First-principles data

platinum(111)/FeAl6(001) junction, coincidence cell 4
functional: r2SCAN+rVV10
work of interfacial separation: 4.74 J m-2
closest atomic contact across the interface: 2.40 Å
work function of Pt minus that of FeAl6: 1.20 eV

LaAsTe(001)/molybdenum diselenide (0001) junction
functional: r2SCAN+rVV10
work of interfacial separation: 0.432 J m-2
closest atomic contact across the interface: 3.30 Å
interface dipole: -0.249 eV

barium bromide (001)/tin dioxide (101) junction, coincidence cell 3
functional: r2SCAN+rVV10
work of interfacial separation: 0.744 J m-2
closest atomic contact across the interface: 2.66 Å
interface dipole: -0.801 eV

graphite/1L gallium selenide contact
functional: r2SCAN+rVV10 with HSE06 band edges
remark: this method failed a lab check: a barrier's change between two contacts, against spectra
φBn: 1.21 eV
φBp: 1.78 eV